Computed values

When the (110) facet of B2 AlNi (8.2 Å thick) is calculated with DFT-PBE, the surface energy per unit area is 1.58 J/m2.